Simulation summary

[DFT-HSE06] PtPd5GeSi2 (Amm2), point defect Cd_{Pd} (site 3 of 3), 1-in-20 replacement: D(E) averaged from about 0.4 eV below to about 0.4 eV above EF = 0.146 states/eV per atom